GaB4N5 in R3m, +2% biaxial strain in the (10-10) plane, other dimensions held by r2SCAN+rVV10 (remark: doubtful) => mean electron effective mass 0.50 m_e